{"formula": "a Σ17(530) grain boundary in Cu with S for its tight atom", "xc": "DFT (r2SCAN)", "grain boundary segregation energy per defect [eV]": -1.10, "interfacial energy of the grain boundary [J m⁻²]": 0.469, "excess volume [Å]": 0.641, "specific resistance [fΩ m²]": 0.4982}
{"formula": "Ru (11-23) grain boundary (structure 2) with S at interstitial site 1", "xc": "DFT (r2SCAN)", "grain boundary segregation energy per defect [eV]": -2.96, "excess volume [Å]": 0.594, "specific resistance [fΩ m²]": 0.7575}
{"formula": "C-doped Cu Σ13(510) GB (C_i at site 1 + C_Cu at the open site)", "xc": "PET-MAD (a learned potential)", "grain boundary segregation energy per defect [eV]": -0.955, "interfacial energy of the grain boundary [J m⁻²]": -0.00990, "excess volume [Å]": 0.818}